Simulation summary

Within r2SCAN, Fe2RhPd3 [Cmmm] is found to have a small-sphere absorption in water over the 400–700 nm range of 12 μm²/μm³ and a small-sphere absorption in water over the 700–1350 nm range of 3.6 μm²/μm³.
Within r2SCAN, ScFeCo4 [F-43m] is found to have a small-sphere absorption in water over the 400–700 nm range of 13 μm²/μm³ and a small-sphere absorption in water over the 700–1350 nm range of 3.5 μm²/μm³.
Within r2SCAN, LaYPtCu [Amm2] is found to have a small-sphere absorption in water over the 400–700 nm range of 23 μm²/μm³ and a small-sphere absorption in water over the 700–1350 nm range of 6.7 μm²/μm³.
Ta2Fe3Rh [P63/mmc] was studied in r2SCAN, where its small-sphere absorption in water over the 400–700 nm range equals 12 μm²/μm³ and its small-sphere absorption in water over the 700–1350 nm range equals 3.7 μm²/μm³.
Within r2SCAN, Ca2Ir4PtB4 [Fmmm] is found to have a small-sphere absorption in water over the 400–700 nm range of 16 μm²/μm³ and a small-sphere absorption in water over the 700–1350 nm range of 3.2 μm²/μm³.
Within r2SCAN, TaNbFe2 [P4/mmm] is found to have a small-sphere absorption in water over the 400–700 nm range of 11 μm²/μm³ and a small-sphere absorption in water over the 700–1350 nm range of 4.4 μm²/μm³.
Within r2SCAN, Zr6PdBi2 [P-62m] is found to have a small-sphere absorption in water over the 400–700 nm range of 16 μm²/μm³ and a small-sphere absorption in water over the 700–1350 nm range of 4.4 μm²/μm³.
Mn2Ga2Si [P-3m1] was studied in r2SCAN, where its small-sphere absorption in water over the 400–700 nm range equals 16 μm²/μm³ and its small-sphere absorption in water over the 700–1350 nm range equals 6.1 μm²/μm³.
Within r2SCAN, TiMn2Co5 [I4/mmm] is found to have a small-sphere absorption in water over the 400–700 nm range of 11 μm²/μm³ and a small-sphere absorption in water over the 700–1350 nm range of 3.7 μm²/μm³.
Within r2SCAN, VCu2 [P6/mmm] is found to have a small-sphere absorption in water over the 400–700 nm range of 12 μm²/μm³ and a small-sphere absorption in water over the 700–1350 nm range of 3.0 μm²/μm³.
Fe3NiN [Pm-3m] was studied in r2SCAN, where its small-sphere absorption in water over the 400–700 nm range equals 14 μm²/μm³ and its small-sphere absorption in water over the 700–1350 nm range equals 6.2 μm²/μm³.
Within r2SCAN, Mg8Au2In [C2/m] is found to have a small-sphere absorption in water over the 400–700 nm range of 11 μm²/μm³ and a small-sphere absorption in water over the 700–1350 nm range of 2.2 μm²/μm³.
SrAg2Ga2 [I4/mmm] was studied in r2SCAN, where its small-sphere absorption in water over the 400–700 nm range equals 26 μm²/μm³ and its small-sphere absorption in water over the 700–1350 nm range equals 3.0 μm²/μm³.
Within r2SCAN, Y4Pd3Sn [Pmm2] is found to have a small-sphere absorption in water over the 400–700 nm range of 22 μm²/μm³ and a small-sphere absorption in water over the 700–1350 nm range of 6.3 μm²/μm³.
Within r2SCAN, La2Zn5Si3 [P4mm] is found to have a small-sphere absorption in water over the 400–700 nm range of 12 μm²/μm³ and a small-sphere absorption in water over the 700–1350 nm range of 4.8 μm²/μm³.
Within r2SCAN, Sc6PtSe2 [P-62m] is found to have a small-sphere absorption in water over the 400–700 nm range of 21 μm²/μm³ and a small-sphere absorption in water over the 700–1350 nm range of 4.8 μm²/μm³.
Within r2SCAN, MgPt2Zn [P4/mmm] is found to have a small-sphere absorption in water over the 400–700 nm range of 19 μm²/μm³ and a small-sphere absorption in water over the 700–1350 nm range of 5.5 μm²/μm³.
Y4NiCu3 [Pm] was studied in r2SCAN, where its small-sphere absorption in water over the 400–700 nm range equals 23 μm²/μm³ and its small-sphere absorption in water over the 700–1350 nm range equals 5.7 μm²/μm³.
Within r2SCAN, LaY2Cu2Al7 [R-3m] is found to have a small-sphere absorption in water over the 400–700 nm range of 12 μm²/μm³ and a small-sphere absorption in water over the 700–1350 nm range of 3.8 μm²/μm³.
Within r2SCAN, Ca2Pt4ZnGe3 [P-4m2] is found to have a small-sphere absorption in water over the 400–700 nm range of 26 μm²/μm³ and a small-sphere absorption in water over the 700–1350 nm range of 6.1 μm²/μm³.
Within r2SCAN, Pt5GaAl2 [Pbam] is found to have a small-sphere absorption in water over the 400–700 nm range of 14 μm²/μm³ and a small-sphere absorption in water over the 700–1350 nm range of 3.3 μm²/μm³.
Within r2SCAN, SrAgIn5 [P4/mmm] is found to have a small-sphere absorption in water over the 400–700 nm range of 14 μm²/μm³ and a small-sphere absorption in water over the 700–1350 nm range of 2.7 μm²/μm³.
Within r2SCAN, Ca2YZn9 [R-3m] is found to have a small-sphere absorption in water over the 400–700 nm range of 21 μm²/μm³ and a small-sphere absorption in water over the 700–1350 nm range of 3.7 μm²/μm³.
Within r2SCAN, Sr2Pt6Ge3 [P-62m] is found to have a small-sphere absorption in water over the 400–700 nm range of 15 μm²/μm³ and a small-sphere absorption in water over the 700–1350 nm range of 6.5 μm²/μm³.